Computed values

Ba$_5$SeS$_3$Te in Cm, monoclinic by WC (remark: doubtful) → electron effective mass 0.41 m_0
KHCl$_2$ in R$\bar{3}$m, rhombohedral by r2SCAN → electron effective mass 0.52 m_0
Na$_4$BaSr$_3$As$_4$ in P$\bar{4}$3m, cubic by HSE06 → electron effective mass 0.19 m_0
LiFe$_2$IO$_6$ in R3, rhombohedral by r²SCAN+rVV10 → electron effective mass 4.12 m_0
ZnAl$_2$SnAs$_4$ in I$\bar{4}$2m, tetragonal by HSE06 → electron effective mass 0.10 m_0
Rb$_2$ThAu$_2$S$_4$ in C2/m, monoclinic by PBEsol (remark: doubtful: this method may have relaxed the cell to another structure than the given one) → electron effective mass 0.32 m_0
SnZn$_4$Se$_5$ in I$\bar{4}$, tetragonal by LDA → electron effective mass 0.51 m_0
ScAg$_2$GaS$_4$ in I$\bar{4}$, tetragonal by LDA → electron effective mass 0.86 m_0
MgHg$_2$Zn$_2$Te$_5$ in R3m, rhombohedral by HLE17 → electron effective mass 0.09 m_0
NaBC in P$\bar{6}$m2, hexagonal by PBEsol+D3(BJ) → electron effective mass 0.33 m_0
Fr2PI5 in I4mm by r²SCAN+D3(BJ)-ATM → electron effective mass 0.58 m_0
Ca$_3$PbO$_5$ in P$\bar{4}$3m, cubic by r²SCAN+rVV10 → electron effective mass 0.38 m_0
MgCd$_4$ZnTe$_6$ in P3m1, trigonal by PBEsol → electron effective mass 0.08 m_0
CsLi$_2$SeCl in I4mm, tetragonal by r2SCAN (remark: doubtful) → electron effective mass 0.41 m_0
MgPb2SnTe3S in Pm by r2SCAN → electron effective mass 0.16 m_0
BaHfAs$_2$O$_8$ in P$\bar{3}$, trigonal by PBEsol → electron effective mass 0.50 m_0